PBEsol on HSE06 geometries run on wurtzite AlN (P63mc), B on Al's site next to Ca on Al's site, charge 0, spin 1/2, about Cs symmetry, nucleus: N with 4 Al at 1.87 to 1.89 Å, 2.9 Å from the atom with the most spin, mean of 2 alike finished: ¹⁴N isotropic hyperfine coupling constant = 2.57 MHz, ¹⁴N anisotropic hyperfine constant b (A∥ = a + 2b) = 3.20 MHz, ¹⁴N quadrupole coupling constant e²qQ/h = -0.26 MHz, local spin population from Voronoi analysis = 0.060 electrons